Calculated properties

CaP4 (No. 14), (010) face, film 10.3 angstroms in thickness | PET-OMAD-S+D3(BJ) (machine-learned potential) | specific surface energy: 1.1 J/m2
CoPt8 (No. 139), (100) face, film 4.1 angstroms in thickness | HSE06 hybrid DFT (remark: doubtful: it includes the strain energy of another functional's geometry) | specific surface energy: 2.1 J/m2
A15 Nb3Al (Pm-3n), Ag substituting for Nb, 1 in 24 | OFR2 | near-Fermi-level density of states (DOS, window half-width ≈ 0.4 eV): 1.041 states/eV per atom
RbMnO6I (P312) | r2SCAN-L | largest atomic spin magnetic moment: 2.668 μ_B
Y8BTe4Se3 (No. 166) | r2SCAN meta-GGA | near-Fermi-level density of states (DOS, window half-width ≈ 0.4 eV): 0.344 states/eV per atom
KAuC2 (P4/mmm), (110) surface, 9.0 Å film | GGA-PBEsol | specific surface energy: 0.1 J/m2
W4Re3MoSn4 (No. 38) | GGA-PBEsol | heat of formation: 0.1 eV atom⁻¹
ordered AlP0.5As0.5 (No. 29), neutral Al-site vacancy (next to 3 As and 1 P), 32 atoms per supercell, pure elements as reference | HSE06 hybrid DFT | defect formation enthalpy ΔH_f: 3.8 eV
Zr5In (No. 65), (010) face, film 6.8 angstroms in thickness | MACE-MPA-0 (machine-learned potential) | specific surface energy: 1.5 J/m2
rock-salt thulium arsenide, (110) face, film 6.1 angstroms in thickness | GGA-PBEsol | specific surface energy: 1.3 J/m2
ScSeS (No. 12) | HSE06 hybrid DFT | heat of formation: -1.7 eV atom⁻¹
Ga3Al2As2Sb3 (I-4m2), (100) surface, 6.3 Å film | PBEsol+D3(BJ) (remark: doubtful) | E_vac − E_F: 4.7 eV